At the GGA-PBEsol level, HfPb2Si3N8 (Pm) shows an electron effective mass of 0.38 mₑ.
According to GGA-PBEsol, SnGe2W3O15 (Cm) has an electron effective mass of 1.75 mₑ.
At the GGA-PBE level, Ba2ZnCdO2Se2 (Pm) shows an electron effective mass of 0.29 mₑ.
At the GGA-PBEsol level, Li3Ga2AlSO5 (P1) shows an electron effective mass of 0.39 mₑ.
According to GGA-PBEsol, Li4Al3GaC4 (P-43m) has an electron effective mass of 0.34 mₑ.
According to GGA-PBE, Ge3Sn3P6N2 (P-6) has an electron effective mass of 0.16 mₑ.
At the r²SCAN level, Mg3Si2GeN3P3 (P31m) (remark: doubtful) shows an electron effective mass of 0.47 mₑ.
At the vdW-DF-cx level, Na3LiH4 (Pm-3m) shows an electron effective mass of 0.63 mₑ.
At the GGA-PBE level, Cs2TlGaCl3F3 (R3m) shows an electron effective mass of 0.46 mₑ.
According to PBE+D3, MgHgZnTe3 (P3m1) has an electron effective mass of 0.05 mₑ.
According to optB88-vdW, a sheet of Mo2S3Se (P21/m) (2 layers) has an electron effective mass of 0.50 mₑ.
At the DFT-LDA level, LiGaS2 (Pmn21) shows an electron effective mass of 0.28 mₑ.
At the GLLB-SC level, W2SSe3 (C2/m) (remark: doubtful) shows an electron effective mass of 0.53 mₑ.
According to DFT-LDA, AlInGaPSb2 (C222_1) (remark: doubtful: the gap is so narrow that the bands may be inverted) has an electron effective mass of 0.04 mₑ.
According to PBE+D3, a two-dimensional crystal of Bi2Te3 (R-3m) (2-layer) has an electron effective mass of 0.08 mₑ.
At the MS2 level, AlIn2GaO6 (R3) shows an electron effective mass of 0.22 mₑ.